Calculated properties

Within r2SCAN+rVV10, CsTlAgTe2 in C2/m is found to have an average Bader charge of Cs of 0.78 e, an average Bader charge of Tl of 0.36 e, an average Bader charge of Ag of 0.14 e and an average Bader charge of Te of -0.64 e.